DFT results

At the PBE+D4 level, the (010) surface plane of Ba3P4 in Fdd2, no. 43 (4.6 Å film) shows a VBM depth below vacuum of 2.64 eV.
According to PBEsol+D3, a sheet of InGaSe2 in P3m1, no. 156 (2 layers) has a VBM depth below vacuum of 5.71 eV.
According to r2SCAN+D3(BJ)-ATM, the (11-20) surface plane of Cu2GaAlO4 in P-3m1, no. 164 (4.4 Å film) has a VBM depth below vacuum of 4.64 eV.
At the LDA level, the (010) surface plane of double perovskite MgLa2TiO6 (11.1 Å film) shows a VBM depth below vacuum of 6.09 eV.
At the HSE06 level, the (010) surface plane of InTe in C2/m, no. 12 (6.7 Å film) (remark: doubtful: the step to a band edge, which was taken from another method's bands, may not hold here) shows a VBM depth below vacuum of 5.24 eV.
At the PBE+D3(BJ) level, a sheet of Al2TeSe in R3m, no. 160 (1 layer) (remark: doubtful) shows a VBM depth below vacuum of 5.33 eV.
At the HSE06 level, the (110) surface plane of Sb4Se3Te3 in P-1, no. 2 (14.0 Å film) shows a VBM depth below vacuum of 5.09 eV.
At the HSE06@PBE level, a sheet of CdCl2 in R-3m (3 layers) shows a VBM depth below vacuum of 8.94 eV.